Computed values

PBE run on beta-trisilicon tetranitride in P63/m, hexagonal, relaxed from P63 finished: relative total energy (P63/m phase taken as zero) = 0.00 meV per atom
PBE run on spinel germanium(IV) nitride (remark: doubtful: it includes the strain energy of another functional's geometry) finished: relative total energy (P63/m phase taken as zero) = 88.48 meV per atom